| Formula | Space group | Case | Theory | Surface energy per unit area [J/m²] |
|---|---|---|---|---|
| α-AlF3 | R-3c | (11-20) surface | r2SCAN meta-GGA | 1.13 |
| (101) YFeB$_2$ surface | Pnma | - | r2SCAN meta-GGA | 1.62 |
| Hf2GeB2 | P63/mmc | (11-20) surface | r2SCAN meta-GGA | 2.21 |
| (110) Er$_2$Pt$_9$Ga$_3$ surface | Cmcm | - | r2SCAN meta-GGA | 1.39 |